DFT results

Within r²SCAN+U+rVV10, vivianite-type Ni3(PO4)2·8H2O (300 K) is found to have a phonon frequency at 50% of cumulative κ_lat (grain size 100 nm) of 84 cm⁻¹ and a phonon frequency at 90% of cumulative κ_lat (grain size 100 nm) of 172 cm⁻¹.
BiSiTe3 (R-3) (at 300 K) was studied in r²SCAN+rVV10, where its phonon frequency at 50% of cumulative κ_lat (grain size 100 nm) equals 30 cm⁻¹ and its phonon frequency at 90% of cumulative κ_lat (grain size 100 nm) equals 82 cm⁻¹.